DFT-r2SCAN run on Zr3Ta2AlC2 (P3m1) finished: formation energy per atom = -0.55 eV atom⁻¹
optPBE-vdW run on NbHf2Te3SSe2 (Cm) finished: theoretical band-gap energy = 0.00 eV